DFT results

formula, system, method, effective number of nearest neighbors of Sn, mean Sn bond length [Å], effective number of nearest neighbors of Zr, mean Zr bond length [Å], effective number of nearest neighbors of O, mean O bond length [Å]
"ZrO2, tetragonal, S.G. P42/nmc, 6.25% of cation sites occupied by Sn", "0% biaxial strain relative to the polar phase's (001) plane, lowest-energy orientation for this phase, one Zr30Sn2O64 SQS cell", r2SCAN+rVV10, 5.4, 2.056, 6.4, 2.144, 3.1, 2.138